DFT results

Crystal	Space group	lab value	Functional	E_form [eV per atom]
trithorium tetraphosphide	I-43d, #220	formation enthalpy = -1195.1 kJ/mol (298 K, relative to white phosphorus)	r2SCAN meta-GGA	-1.6